DFT-LDA run on Rb2LiIrI6 in P-3m1 finished: atomic volume = 34.8 Å³ per atom
GGA-PBEsol run on stannite Ag₂ZnSnS₄, +0.5% biaxial strain in the (001) plane finished: atomic volume = 22.3 Å³ per atom
HSE run on HgZn4SSe4 in R3m finished: calculated band-gap energy = 1.19 eV
HSE run on PbBr2 in P42/mnm finished: calculated smallest valence-to-conduction band gap at the same k-point = 3.526 eV; vs measured: PbBr2 (Pnma): band gap 4.23 eV (from exciton spectrum)